{"formula": "HF-mediated Ta–O bond scission in the Ta₂O₅ model cluster TaO(OH)₂-OTaO(OH)₂ in water", "case": "1 supplementary explicit water, [etchant] 1 mol/L, the new group coordinating to the metal as the first step", "xc": "r2SCAN-D4/SMD//B3LYP-D4", "remark": "this method missed its lab check; includes the metal's uptake of water; the metal may hold too few waters; forms with a further bridge, which can be much lower, were left out", "Gibbs energy of the reactant complex relative to the separated reactants (25 °C) [kJ/mol]": -18.1, "Gibbs energy of the first transition state relative to the separated reactants (Ta-F forms and H transfer, 25 °C) [kJ/mol]": -3.2, "Gibbs energy of the intermediate relative to the separated reactants (with the bond whole and a new group other than water on the metal, 25 °C) [kJ/mol]": -75.3, "Gibbs energy of the second transition state relative to the separated reactants (Ta-O breaks, 25 °C) [kJ/mol]": -21.0, "Gibbs energy of the product complex relative to the separated reactants (25 °C) [kJ/mol]": -23.1}
{"formula": "gaseous In(vinyl)", "case": "name: vinylindium", "xc": "binary-encounter-Bethe (BEB) theory on Hartree-Fock orbitals with an ωB97M-V threshold", "remark": "this method missed its lab check", "peak total electron-impact ionization cross section [Å²]": 9.69}
{"formula": "amorphous oxide with a metal composition of In:Ga:Zn = 1:1:4", "case": "Ga atom (bonded to 4 O; 3.60 Å from the defect) at an O vacancy (charge +2; the missing O was bonded to 2 In and 2 Zn; nearest metals Zn at 2.2 Å, Zn at 2.2 Å, Ga at 2.7 Å, In at 2.8 Å and In at 2.9 Å)", "xc": "r2SCAN", "remark": "such values missed their lab check; a learned potential made the glass", "quadrupole coupling C_Q of ⁷¹Ga [MHz]": -28.2, "field-gradient asymmetry η": 0.76}
{"formula": "ordered In₀.₅Al₀.₅P", "sg": "P-4m2", "case": "Pd_Al center", "xc": "HSE06", "highest stable charge [e]": 1, "lowest stable charge [e]": -2}
{"formula": "a-InGaZnO₄ cooled at a rate of 3 × 10¹² K/s", "case": "In atom (with a share of the trapped electrons; neighbours O at 2.20, 2.27, 2.28, 2.29 and 2.41 Å; nearest metal Ga at 2.86 Å; 1.78 Å from the defect) at an O vacancy with one H 2.3 Å away (charge -1; as H on metal; the missing O was bonded to 2 In and 1 Ga; the metals nearest to the vacant site are Ga at 1.4 Å, In at 1.8 Å, In at 2.2 Å, Ga at 3.3 Å and Zn at 3.5 Å)", "xc": "HSE06 on r2SCAN geometries", "remark": "such values missed their lab check, which had only other elements; a learned potential made the glass; metals trap two of the electrons, and in HSE06 such forms are almost never as stable as charge +1", "quadrupole coupling C_Q of ¹¹⁵In [MHz]": -228, "field-gradient asymmetry η": 0.85}
{"formula": "hydrogen adatom on Si-terminated PtSi(011) (lattice axes b < a < c) bearing 17.7 preadsorbed Pt atoms per square nanometre", "case": "A = 1.58 nm²", "xc": "optB88-vdW//rev-vdW-DF2", "remark": "the same calculation in rev-vdW-DF2 missed its lab check on clean surfaces", "formation energy (against H2(g)) [eV]": -0.37, "change in adsorption energy from the clean surface (positive if weaker) [eV]": 0.27}
{"formula": "the gas-phase ion-pair formation e⁻ + TiCl4(thf) → TiCl4⁻ + THF⁺ + e⁻", "case": "thf: tetrahydrofuran", "xc": "B2GP-PLYP-D3(BJ)//ωB97X-D3(BJ)", "remark": "not checked against measurements", "thermochemical threshold energy at 0 K [eV]": 7.34}
{"formula": "regular Al-O bond near the interface of Al₂O₃-covered GaN(0001)", "case": "1.1 Å into the amorphous Al2O3 from interface 2, the N face, (000-1), of GaN against Al2O3, total charge 0, reaction: Al-O + H2 → Al-H + H-O", "xc": "r2SCAN+rVV10", "remark": "one path at one site in one model; not checked against measurements", "forward barrier [eV]": 1.77, "reverse barrier [eV]": 0.32, "reaction energy (final less initial state) [eV]": 1.45}
{"formula": "amorphous oxide with a metal composition of In:Ga:Zn = 2:1:2", "case": "O atom (bonded to 2 In and 1 Zn; 2.99 Å from the defect) at an O vacancy holding two H (charge 0; as two H on metals; the missing O was bonded to 1 In, 1 Ga and 1 Zn; nearest metals Ga at 1.7 Å, Zn at 2.1 Å, In at 2.2 Å, Zn at 3.4 Å and Ga at 3.5 Å)", "xc": "r2SCAN", "remark": "not checked against measurements; a learned potential made the glass; with the core hole its sign may differ", "initial-state O 1s binding-energy shift (relative to its element's mean in the defect-free film) [eV]": -0.20, "initial-state O 1s binding-energy shift (relative to the same atom without the defect) [eV]": -0.01}
{"formula": "uncovered Pt(111) surface", "case": "reaction AlMe2(OiPr) → AlMe(OiPr)* + Me* (dissociative adsorption), surface supercell of 1.07 nm²", "xc": "r2SCAN+rVV10", "remark": "its electronic state is in doubt; the saddle covers only a later part of the step", "zero-point correction to the activation barrier (from an intermediate) [eV]": -0.01, "zero-point correction to the transition-state energy (relative to the separated reactants) [eV]": 0.03}
{"formula": "the aqueous cleavage of the B-N bond of B(OH)2-NHBH2 (a cluster model of boron nitride) by water", "case": "3 further explicit waters, in pure water, associative path", "xc": "r2SCAN-D4/SMD//B3LYP-D4", "remark": "this method missed its lab check", "Gibbs energy of the reactant complex relative to the separated reactants (25 °C) [kJ/mol]": 10.9, "Gibbs energy of the second transition state relative to the separated reactants (3 H transfers, 25 °C) [kJ/mol]": 87.0, "Gibbs energy of the second intermediate relative to the separated reactants (adduct, 25 °C) [kJ/mol]": 63.3}
{"formula": "O vacancy near the interface in Hf₀.₅Zr₀.₅O₂/SiO₂/Si(001)", "case": "0.1 Å into the amorphous SiO2 from interface 2, the first interface of SiO2 with Hf0.5Zr0.5O2", "xc": "r2SCAN", "remark": "one site in one model; shallow levels aren't counted", "stable charge with the Fermi level at the VBM of Si [e]": 2, "stable charge with the Fermi level at the CBM of Si [e]": 0.00}